* CrHfO5 (C222_1, No. 20): r2SCAN+rVV10 net spin moment 0.00 Bohr magnetons per atom
* In2AlO4 (Cmcm, No. 63): r2SCAN density ρ 5.53 g/cm3, energy above the lowest-energy combination of other phases 163 meV per atom, cohesion energy 4.94 eV/atom
* Ti5Co8Cu2In5 (I4/m, No. 87): r2SCAN atomic volume 14.3 Å3/atom
* MnFeC (P63mc), (10-10) surface, no spin: PBEsol work function φ 4.93 eV
* NbPTe3Se (P1): r2SCAN+rVV10 atomic volume 26.3 Å3/atom
* GaMo3O6 (R-3m): r2SCAN density ρ 5.84 g/cm3, energy above the lowest-energy combination of other phases 267 meV per atom, cohesion energy 5.36 eV/atom, total density of states (TDOS) at E_F 0.27 per eV per atom
* LiAlH4 (P2/c): r2SCAN bulk modulus K 39 GPa
* SrAuAs (P6_3/mmc, No. 194): r2SCAN+rVV10 density ρ 8.18 g/cm3, energy above the lowest-energy combination of other phases -122 meV per atom, cohesion energy 3.99 eV/atom, total density of states (TDOS) at E_F 0.03 per eV per atom
* AuInO2 (R-3m): AFQMC on the volume (with the RPA's size correction) V_AFQMC 14.67 Å3/atom, AFQMC volume correction -0.5 %, AFQMC bulk modulus 131 GPa
* CrNbRuSe6 (C222_1, No. 20): r2SCAN+rVV10 (remark: the magnetic order is undecided) net spin moment 0.17 Bohr magnetons per atom
* SiO2 (Ia-3, No. 206): G0W0 with the Bethe-Salpeter equation (from r2SCAN) theoretical optical band gap (G0W0-BSE) 8.80 eV, energy of the lowest-lying direct excitonic state at the G₀W₀+BSE level 8.90 eV, theoretical excitonic binding energy entering the optical bandgap 1.06 eV; vs lab value: SiO2 (quartz, P3121): band gap 9.0 eV (approximate)
* FeAgAl2 (P4/nmm, No. 129): r2SCAN density ρ 6.55 g/cm3, energy above the lowest-energy combination of other phases 14 meV per atom, cohesion energy 3.86 eV/atom, total density of states (TDOS) at E_F 0.20 per eV per atom
* GaHf3N5 (Cmcm, No. 63): r2SCAN theoretical lowest direct bandgap 0.69 eV
* PtSi3 (R-3m, No. 166): r2SCAN density ρ 6.60 g/cm3, energy above the lowest-energy combination of other phases 28 meV per atom, cohesion energy 5.24 eV/atom, total density of states (TDOS) at E_F 0.15 per eV per atom
* YIn3N4 (P3m1, No. 156): r2SCAN largest local moment 0.20 Bohr magnetons, magnetisation μ_0M 0.00 T, magnitude of the spin polarization at the Fermi level 62 %, energy change from FM to the most stable non-FM ordering 8 meV per magnetic atom
* Co2P (Pnma): PBEsol bulk modulus K 259 GPa